Simulation summary

CaPtAuAl2 [I4mm, tetragonal] was studied in r2SCAN meta-GGA, where its shear modulus equals 26.6 GPa, its Young's modulus equals 73.1 GPa, its Poisson ratio equals 0.37, its density equals 8.27 g/cm³, its hydrostatic bulk modulus equals 95.1 GPa and its universal anisotropy index equals 0.79.